First-principles data

trigonal Mg2Cd4S5Se (P3m1); PBE; unit cell dimension a 4.183 Å; c lattice constant 20.34 Å; crystal density 3.972 g/cc; mean nearest-neighbor separation 2.528 Å
Ge2SSe, 2D sheet, in-plane εxx = εyy = +2%; HSE06@PBE; ionization potential 4.89 eV
monoclinic HfSnO4 (hafnium tin oxide) (P21/m); PBE; cell volume per atom 11.9 A^3/atom
fcc Ru; revPBE; calculated energy band gap 0.00 eV; vs expt.: Ru (phase not stated): band gap 0 eV (a metal, no gap)
NiPd3Ge4 (Pm), -1.2% biaxial strain in the (001) plane; PBEsol; D(E) averaged from about 0.2 eV below to about 0.2 eV above EF 0.300 states/eV per atom; strain-induced change in total energy 2.930 meV per atom; average in-plane normal stress (+ tensile, − compressive) -2.470 GPa
K5PS4Cl2 (Amm2); PBEsol (remark: without LO-TO splitting); top zone-centre optical mode 535 cm^-1
tetragonal Sr2RuSnO6 (strontium ruthenium tin oxide) (I4/m); PBE (remark: not the ground state; doubtful); largest on-site spin moment 1.077 Bohr magnetons
monoclinic Ga2PAs (Cm), +1.2% biaxial strain parallel to (010); revPBE; calculated energy band gap 0.38 eV; vs expt.: unstrained GaP0.5As0.5 (alloy, F-43m): band gap 2.05 eV
tetragonal KRbH2 (potassium rubidium hydride) (P4/mmm); WC+SOC (remark: doubtful); electron effective mass 0.42 m0
trigonal Sn3STe2 (P-3m1); PBEsol; cell volume per atom 28.4 A^3/atom
tetragonal Au8O3S (P-42m), +1.6% biaxial strain parallel to (001); PET-OMat-S (machine-learned potential); cell volume per atom 19.7 A^3/atom
monoclinic Si5GeN8 (Pm), uniaxial [100] strain of +0.75%; GFN1-xTB (tight binding); hole effective mass (harmonic mean over directions) 1.682 m0
Ag3Al5 (Amm2), +2.25% uniaxial strain along [001]; PBEsol; D(E) averaged from about 0.2 eV below to about 0.2 eV above EF 0.343 states/eV per atom; uniaxial stress (tension positive) 1.554 GPa
tetragonal Ba-Al compound BaAl4 (I4/mmm); PBEsol; lowest optical phonon frequency at Γ (imaginary shown as negative) 77.29 cm^-1
trigonal HfTa5C6 (hafnium tantalum carbide) (P-3m1); PET-OMAD-S (machine-learned potential); elastic stiffness coefficient c44 214.4 GPa; νH 0.264; longitudinal sound velocity vl (polycrystalline) 5.975 km/s; polycrystalline transverse sound velocity 3.382 km/s; ΘD (elastic) 501.7 K
orthorhombic WRuO4 (tungsten ruthenium oxide) (Cmmm); PET-MAD-S 1.6 (machine-learned potential); cell volume per atom 10.9 A^3/atom